DFT results

Task: estimate the PBEsol on HSE06 bands with spin–orbit coupling result for rhombohedral AlBP2 (R3m) (remark: doubtful).
Answer: electron mobility (∥ c, 300 K) 662.7 cm²/(V s), hole mobility μh at room temperature (averaged over directions) 309.2 cm²/(V s), basal-plane hole mobility at room temperature 414.1 cm²/(V s) and c-axis hole mobility at room temperature 99.32 cm²/(V s)

Task: estimate the PBEsol on HSE06 bands with spin–orbit coupling result for tetragonal GeSi5 (I-4m2) (remark: doubtful).
Answer: electron mobility (∥ c, 300 K) 1106 cm²/(V s) and electron mobility parallel to the applied stress at room temperature 1106 cm²/(V s)

Task: estimate the PBEsol on HSE06 bands with spin–orbit coupling result for tetragonal Ge2Si (I41/amd).
Answer: electron mobility (∥ c, 300 K) 346.4 cm²/(V s), hole mobility μh at room temperature (averaged over directions) 1771 cm²/(V s), basal-plane hole mobility at room temperature 1775 cm²/(V s), c-axis hole mobility at room temperature 1765 cm²/(V s), average μh in the strain plane at room temperature 1770 cm²/(V s) and out-of-plane hole mobility at room temperature (normal to the strain plane) 1775 cm²/(V s)

Task: estimate the PBEsol on HSE06 bands with spin–orbit coupling result for 1T-hafnium(IV) sulfide (at 3 GPa) (remark: doubtful).
Answer: electron mobility (∥ c, 300 K) 17.23 cm²/(V s)

Q: What does PBEsol on HSE06 bands with spin–orbit coupling give for Sn2GeSi5 (P-42m) (remark: doubtful)?
A: The electron mobility (∥ c, 300 K) is 22630 cm²/(V s), the hole mobility μh at room temperature (averaged over directions) is 3112 cm²/(V s), the basal-plane hole mobility at room temperature is 3305 cm²/(V s), the c-axis hole mobility at room temperature is 2725 cm²/(V s), the μh along the stress axis at room temperature is 3305 cm²/(V s) and the μp (⊥ stress, avg., 300 K) is 3015 cm²/(V s).

Task: estimate the PBEsol on HSE06 bands with spin–orbit coupling result for rhombohedral GaNH2 (R3m).
Answer: electron mobility (∥ c, 300 K) 125.2 cm²/(V s)

Q: What does PBEsol on HSE06 bands with spin–orbit coupling give for rhombohedral BTe (R-3m) (remark: doubtful)?
A: The electron mobility (∥ c, 300 K) is 190.6 cm²/(V s), the hole mobility μh at room temperature (averaged over directions) is 572.4 cm²/(V s) and the c-axis hole mobility at room temperature is 570.5 cm²/(V s).

Q: What does PBEsol on HSE06 bands with spin–orbit coupling give for trigonal B2NP (P3m1)?
A: The electron mobility (∥ c, 300 K) is 657.0 cm²/(V s), the c-axis hole mobility at room temperature is 296.8 cm²/(V s) and the average μh in the strain plane at room temperature is 400.8 cm²/(V s).

Task: estimate the PBEsol on HSE06 bands with spin–orbit coupling result for In3GaN4 (I-42m) (remark: doubtful).
Answer: electron mobility (∥ c, 300 K) 3163 cm²/(V s), μn (300 K, normal to strain plane) 3163 cm²/(V s), c-axis hole mobility at room temperature 64.33 cm²/(V s) and out-of-plane hole mobility at room temperature (normal to the strain plane) 64.33 cm²/(V s)